Computed values

1. MgP$_4$ (magnesium tetraphosphide) [P2$_1$/c], at p = 2.5 GPa: DFT (r2SCAN) first-shell Mg bond distance (max.) 2.823 Å, dilatation ΔV/V -3.573 %